Compound	Symmetry	System	Theory	Result
Ba3In2MoO9	Immm	-	r²SCAN	mean onsite force constant of the barium atoms 91 N/m; mean onsite force constant of the indium atoms 288 N/m; mean onsite force constant of the molybdenum atoms 533 N/m; mean onsite force constant of the oxygen atoms 166 N/m
BZBP (Ba3ZnB5O10(PO4))	Pmn21, no. 31	-	r²SCAN	n (E ∥ a) 1.712; refractive index for light polarized along the b axis 1.697; refractive index for light polarized along the c axis 1.677
PbFeP2O7	P21/c	at 300 K	r²SCAN+U	cubic force at classical thermal amplitudes (% of harmonic) 13; Γ_4ph as a percentage of Γ_total for heat-carrying phonons 13; tunnelling contribution as a percentage of thermal conductivity 33
Ag3TaSe4	P-43m	-	r²SCAN and r²SCAN+rVV10	electronic part of the relative permittivity (ε_el) 5.17; ionic dielectric constant ε_ion 0.35; RI 2.27; birefringence magnitude 0.000; electronic zero-frequency reflectivity R(0) 0.151; electronic polarizability α_e 32.3 Å³ per formula unit